First-principles data

gas-phase reaction Al(dmap)Cl2 → Al(dmap)Cl + Cl, dmap: 1-dimethylamino-2-propoxide by CCSD(T)//PBE0-D3(BJ) (remark: not checked against measurements) => 298 K enthalpy of reaction 522.2 kJ/mol